First-principles data

compound & symmetry & system & functional & remark & result \\
\hline
Si(100)-(2×1) with the dangling bond of every dimer atom saturated by one F & - & C atom (in C3H9Si; bonded to 3 H and Si; one of 3 alike) of reacted SiHMe3 (split into C3H9FSi (with F from the slab, with no bond to the surface) and H (on Si)), adsorbed at an areal density of 0.85/nm² & r²SCAN+rVV10 & other products may be lower & bond length C-H 1.09 Å; bond length C-Si 1.85 Å; height above the adsorbate-free surface's top heavy atom 2.8 Å \\
pristine CoSi2(111) terminated by a complete Si–Co–Si triple layer & - & Cl atom (in CH3Cl2Si; bonded to Si, and to Si of the surface) of reacted SiMeCl3 (split into CH3Cl2Si (on Co and Si) and Cl (on Co and Si)), adsorbed at an areal density of 0.91/nm² & r²SCAN+rVV10 & other products may be lower & bond length Cl-Si 2.27 Å; bond length Cl-Si (to the surface) 2.37 Å; height above the adsorbate-free surface's top heavy atom 2.3 Å \\
Nd-substituted polar orthorhombic ZrO2 with Nd on 6.25% of cation sites and 1.56% of the O sites vacant to compensate it & - & cell and ions relaxed to zero stress, single Zr30Nd2O63 SQS cell, single-domain state, 1 along the long axis, 3 along P measured from the fluorite phase & r²SCAN+rVV10 & not checked against measurements & elastic constant C44 82 GPa; elastic constant C55 76 GPa; elastic constant C66 108 GPa \\
gaseous Ti(OSi(NH2)3)(N(CH3)2)3 & - & - & ωB97X-D3(BJ) & - & dipole moment 1.20 D \\
AlN(0001), with three F for every four top Al atoms & - & etch step *AlF + HF(g) → *AlF-F + H (on 1 N) (HF splitting its H-F bond), reactant geometry around one N of the site: r(N-Al) = 1.91, 1.91, 1.91, 1.91 Å, in-plane cell area 1.00 nm² & r²SCAN+rVV10 & one edge is a state of the slab's back; the polar slab has an unscreened field & highest occupied level of the slab (before the step, relative to vacuum) -8.38 eV; lowest unoccupied level of the slab (before the step, relative to vacuum) -4.91 eV \\
amorphous ternary oxide containing indium and zinc in a mole ratio of 1 to 1 & - & Zn atom (bonded to 4 O; 3.26 Å from the defect) at an O vacancy (charge +2; the missing O was bonded to 1 In and 3 Zn; nearest metals Zn at 1.9 Å, In at 2.1 Å, Zn at 2.2 Å, Zn at 3.1 Å and Zn at 3.2 Å) & LAK on r²SCAN geometries & such values missed their lab check; a learned potential made the glass & quadrupole coupling C_Q of ⁶⁷Zn -22.3 MHz \\
bare m-HfO2(001) surface & - & ordered monolayer of the carboxylic acid C19H38O2 (R-COOH → RCOO* + H*, R = octadecyl, H* on a surface anion), packing density 2.53 molecules/nm², 2 per supercell & optB88-vdW on rev-vdW-DF2 geometries & not checked against measurements; includes a rearrangement of the surface & reaction energy per molecule (from the uncoated surface and the gas, negative if favourable) -4.57 eV \\
Nb & Im-3m & free-standing 0.47 nm thick (110) film, 2 atomic layers & PBEsol on rescaled r²SCAN geometries & not checked against measurements & excess energy over the bulk crystal (0 K) 1.110 eV/atom; excess energy per nominal surface area (0 K) 2.33 J/m² \\